First-principles data

Formula; Space group; Case; Functional; Remark; Result
AlRu; Pm-3m, cubic; atomic hydrogen adsorbed on the (110) surface, unreconstructed, with the step along [1-11], on the vicinal (5 4 -1) surface with terraces 10.9 Å wide, one H per 10.3 Å of step, with H at the step, bonded to 1 Ru of the step's edge and 1 Ru of the terrace; PBEsol; -; "height relative to the unrelaxed step edge 0.99 Å; lateral distance from the unrelaxed step edge (positive towards the lower terrace) -1.01 Å; d_min(H-Ru) 1.80 Å"
hydroxylated α-Al2O3(0001) surface with 15.3 bridging OH groups per nm²; -; "band of the skeletal bend at CH bonded to two C (mixed with the skeletal bend at C bonded to two C and Si; the 4th highest in wavenumber of 4 such; one mode per cell) at the reacting site after the step O-H* + SiPh(OMe)3 → O-SiPh(OMe)2* + MeOH, 1.4 nm² cell"; r²SCAN+rVV10; "such values missed their lab check in r2SCAN+rVV10; the product may have lower forms"; "harmonic wavenumber 406 cm⁻¹; harmonic frequency with H replaced by D 352 cm⁻¹"
gas-phase reaction La(OMe)3 + NH3 → La(NH2)(OMe)2 + MeOH; -; -; transition-state theory on CCSD(T)//ωB97M-V; "not checked against measurements; the saddle lies below the separated products; the reactants first form a complex; the barrier from the reactants' complex may be much higher"; "log10(k′/s⁻¹), with k′ the pseudo-first-order rate constant at 100 Pa co-reactant and 200 °C -1.4; log10(k′/s⁻¹), with k′ the pseudo-first-order rate constant at 100 Pa co-reactant and 300 °C 0.2; log10(k′/s⁻¹), with k′ the pseudo-first-order rate constant at 100 Pa co-reactant and 400 °C 1.4"
the aqueous cleavage of the B-O bond of B(OH)2-OSi(OH)3 (a cluster model of borosilicate glass) by H3PO4; -; 4 further explicit waters, etchant at 1 mol/L, associative path; PBE0-D3(BJ)/SMD//B3LYP-D4; "this method missed its lab check; the change with temperature is unreliable"; "log₁₀(k_TST/s⁻¹) per bond (80 °C, [etchant] = 1 M) 3.5; log₁₀(k_TST/s⁻¹) per bond (160 °C, [etchant] = 1 M) 3.2"
organosilicate glass (SiCOH) with one methyl group to each Si (modelled as Si22C22O33H66); -; reaction Si-O + H2S → Si-SH + H-O of one molecule with one Si-O bond, at one 1.64 Å bond picked for a low transition state, with the attacked Si bonded to 3 O and 1 C, and the leaving O to 2 Si at an angle of 127° to the bond; r²SCAN+rVV10; "not checked against measurements; the glass is a bond-switching model"; energy of the unreacted molecule adjacent to the bond vs. the isolated molecule and guest-free glass -0.43 eV
wurtzite GaN; -; complex of Mg at the Ga position and Be at an interstitial site, charge +1, Cs symmetry; HSE06 at r²SCAN's lattice; -; average Be–N bond length over 3 bonds to the defect Be 1.678 Å
the reaction WO2Cl2* → WOCl2* + O* on Si-terminated tetragonal WSi2(112) precovered with 4.8 CH3 per nm²; -; 1.24 nm² cell; RPBE//rev-vdW-DF2; "the surface itself rearranges; the layer rearranges into a higher form than its reference, and a lower one may exist; the saddle has no imaginary mode on a rigid slab; the reactant is unbound in this method, so this means little"; activation energy from the adsorbed reactant 0.05 eV
Ge–H oxidation in Ge(SiH3)(OH)2–H (SiGe cluster model) by H2O2(aq); -; 3 further explicit waters, etchant at 1 mol/L, an alternative to the lowest path found, one-step oxidation; r²SCAN-D4/SMD//B3LYP-D4; "this method missed its lab check; ωB97M-V's barriers for Ge and SiGe are far above those from measured etch rates"; maximum Gibbs energy rise from the reactants or any minimum to a later transition state at 25 °C 79.3 kJ mol⁻¹
VSi2; P6_222, hexagonal; P at an interstitial site, most stable site, P next to 4 Si and 4 V, P taken from PH3 with release of H2; PBEsol on rescaled r²SCAN geometries; not checked against measurements; "E_sol (no ZPE) 3.81 eV; solution energy E_sol with r²SCAN ZPE 3.65 eV"
non-crystalline In–Ga–Zn oxide with [In]:[Ga]:[Zn] = 2:1:1; -; "In atom (bonded to 6 O; 3.99 Å from the defect) at an O vacancy holding one H (charge -1; as H on metal; the missing O was bonded to 2 In and 1 Ga; nearest metals In at 2.0 Å, In at 2.1 Å, Ga at 2.1 Å, Zn at 2.7 Å and Zn at 3.2 Å)"; r2SCAN; "not checked against measurements; a learned potential made the glass; it may ionize in a larger cell; metals trap two of the electrons, and in HSE06 such forms are almost never as stable as charge +1; without the cell's charged background, about 0.2 eV higher per unit of positive charge; with the core hole its sign may differ"; "In 1s binding energy shift in the initial-state approximation, relative to the In mean in the pristine film -0.93 eV; In 1s binding energy shift in the initial-state approximation, relative to the same atom without the defect -0.06 eV"
the gas-phase dissociative electron attachment e⁻ + PtHMe(cod) → PtMe(cod) + H⁻; -; cod: 1,5-cyclooctadiene; ωB97M-V//ωB97X-D3(BJ); not checked against measurements; thermochemical onset at 0 K 2.72 eV
reaction Ir(Cp)* → Ir(cyclo[CCHCHCHCH])* + H* on Ir(100); -; -; harmonic transition-state theory on rev-vdW-DF2; "this method missed its lab check on barriers; an adsorbate's ring lies on the surface, and has nearly left its metal"; log10 of the reverse rate coefficient in s⁻¹ per surface site at 300 °C, for unit coverages of the reacting species 3.1
HfSiO4; I4_1/amd, tetragonal; Pt at the Hf position; DD-RSH-CAM; a further charge may be stable; lowest stable defect charge state -4 e
monoclinic (P21/c) ZrO2 with Y on 6.25% of the cation sites and Mo on 3.12% of the cation sites; -; stress-free, one quasi-random Zr29Y2MoO64 cell; r²SCAN+rVV10; -; "effective coordination number around Y 6.7; mean bond length at Y sites 2.254 Å; effective coordination number around Zr 6.7; mean bond length at Zr sites 2.142 Å; effective coordination number around Mo 5.8; mean bond length at Mo sites 1.948 Å"
gaseous Si(NH2)(NMe2); -; name: amido(dimethylamido)silicon; binary-encounter-Bethe (BEB) theory on G0W0 levels//ωB97X-D3(BJ); this method missed its lab check; peak value of the total electron ionisation cross-section Q_ion 15.0 Å²
non-crystalline In–Ga–Zn oxide with [In]:[Ga]:[Zn] = 1:3:6; -; "O atom (bonded to 1 In, 2 Ga and 1 Zn; 2.73 Å from the defect) at an O vacancy (charge +2; the missing O was bonded to 1 Ga and 2 Zn; nearest metals Zn at 2.3 Å, Zn at 2.4 Å, Ga at 2.5 Å, Zn at 2.9 Å and Ga at 3.0 Å)"; LAK on r²SCAN geometries; "such values missed their lab check; a learned potential made the glass"; NQCC C_Q for ¹⁷O 1.70 MHz
Rh; Fm-3m, cubic; tungsten as a solute on the (111) face, unreconstructed, with the B step (close-packed, with a triangular microfacet), on the vicinal (332) surface with terraces 12.3 Å wide, one W per 8.0 Å of step, with W in place of a top-layer Rh atom at the step's foot; PBEsol; converged only to about 0.04 eV; WF shift vs. the pristine surface 0.06 eV
Pt_Ni defect 1.6 Å beneath the Ni/Si-terminated (010) surface of NiSi; -; axes b < a < c; BEEF-vdW on rescaled rev-vdW-DF2 geometries; the same calculation in rev-vdW-DF2 missed its lab check on pure metals; "Pt_Ni defect formation energy (μ_Pt from solid Pt, μ_Ni from ferromagnetic bulk Ni) -0.17 eV; seg. energy (ref. like site at depth 5.0 Å, negative favors this site) -0.04 eV"
OH-covered amorphous HfO2 (6.7 nm⁻²) whose OH was then replaced by Cl at 6.7 nm⁻²; -; recoil ejection of HfCl from the surface, kick along the outward normal to the group HfCl as a whole, which has 2 Hf-O and 3 Hf-Cl bonds to the surface and whose Hf lies 2.37 Å below the highest atom, 1.19 nm² cell at 0 K, one trajectory after a recoil of 15.26 eV, the departing fragment being the kicked atoms with any ligands that hung on them, less any that have broken away; r²SCAN molecular dynamics; a learned potential made the glass; "largest surface-ward force on the departing fragment 7.29 eV/Å; upward displacement of the departing fragment at the peak retarding force 1.34 Å"
Mg at the Σ19 (116)[1-10] STGB in bcc Mo; -; one solute atom per 0.61 nm²; RPBE; only its sign in r2SCAN was checked against measurements; Rice-Wang strengthening energy per solute atom (positive = strengthening, negative = embrittling), solute in its most stable site on either fracture surface -1.15 eV
hydrolysis of the Si–O bond in the SiO2 cluster model Si(OSiH3)F2-OSiH3 by H2O in aqueous solution; -; 1 further explicit water, in pure water, associative path; ωB97M-V/SMD//B3LYP-D4; this method missed its lab check; "reactant complex (RC) electronic energy relative to infinitely separated reactants -25.8 kJ mol⁻¹; electronic energy of TS1 (Si–O bond formation) relative to the isolated reactants -16.0 kJ mol⁻¹; electronic energy of adduct IM1 with respect to the separated reactants -22.5 kJ mol⁻¹; ΔE_elec of transition state TS2 (2-fold H transfer) vs. separated reactants 13.1 kJ mol⁻¹; E_elec rel. to isolated reactants (2nd intermediate, adduct) -9.8 kJ mol⁻¹; electronic energy of the third transition state (Si–O bond breaking) with respect to the separated reactants -5.8 kJ mol⁻¹"
orthorhombic Pmc2₁ MgZnO2 with Hf at 1.3×10²¹ cm⁻³ on 6.25% of Mg sites; -; ordered alloy, periodic array of neutral dopants, at the undoped r2SCAN lattice, no spin-orbit coupling; HSE06 on r²SCAN geometries; this method missed its lab check; "height of the Fermi level above the valence band top 5.157 eV; upward shift of the absorption onset energy 1.343 eV; electron optical effective mass 0.551 mₑ; Drude plasma frequency 2.57 eV"
rutile GeO2; -; Fe at the Ge position, charge +1, spin 3/2, about D2h symmetry, nucleus: Ge with 6 O at 1.86 to 1.90 Å, 2.89 Å from the atom with the most spin, mean of 2 alike; HSE06; the isotropic part lacks core polarization; "isotropic component of the germanium-73 hyperfine tensor -4.36 MHz; uniaxial part (A∥ − A_iso)/2 of the Ge-73 hyperfine tensor -0.31 MHz"
Si–N bond-breaking reaction between HF and Si(OH)3-NH2 (silicon nitride in the cluster approximation) under aqueous conditions; -; no further explicit waters, etchant at 1 mol/L, associative path; LC-ωPBE-D3(BJ)/SMD//B3LYP-D4; "this method missed its lab check; the change with temperature is unreliable; ωB97M-V's Si-N barriers are far below those from measured etch rates"; log₁₀(k_TST/s⁻¹) per bond (80 °C, [etchant] = 1 M) 9.2